DFT results

Calculations on the B–B complex (BC–BSi) in β-carborundum (3C polytype, charge +1, spin 1/2, about Cs symmetry, nucleus: Si with 3 C at 1.85 to 1.88 Å and 1 B at 1.99 Å, 1.99 Å from the atom with the most spin, mean of 2 alike) with r2SCAN on HSE06 geometries (remark: probably depends on the cell's size) yield a spin density integrated over the atom's Voronoi cell of 0.040 electrons. With r2SCAN on HSE06 geometries, we obtain for Zr substituting for Ga (ZrGa) in gallium monophosphide (charge -1, spin 1, about Td symmetry, nucleus: P with 4 Ga at 2.35 to 2.36 Å, 9.74 Å from the atom with the most spin, mean of 12 alike) a spin density integrated over the atom's Voronoi cell of 0.003 electrons. With RPBE, we obtain for a single Na adatom on NH-covered TiN(111) (θ_NH = 1 ML, occupying the next N layer's sites) (remark: the same calculation in r2SCAN+rVV10 missed its lab check on metal adatoms; an idealized termination) an E_b of the adatom relative to the free atom (negative = bound) of -0.792 eV. Calculations on an O atom (neighbours Ga at 1.85 Å (which has 4 O), Ga at 1.88 Å (5 O), Ga at 1.93 Å (4 O); 2.61 Å from the defect) at an O vacancy (charge 0; the missing O was bonded to 2 Ga and 1 Zn; nearest metals Ga at 1.4 Å, Zn at 1.7 Å, Ga at 1.8 Å, Zn at 3.3 Å and Ga at 3.5 Å) in amorphous gallium zinc oxide with an atomic Ga:Zn ratio of 2:1 with LAK with a full core hole on r2SCAN geometries (remark: such values missed their lab check; a learned potential made the glass) yield an O K-edge XAS onset shift vs. the same atom in the defect-free structure of -0.68 eV and a shift in the center of gravity of the O K-edge absorption relative to the same atom without the defect of -0.08 eV.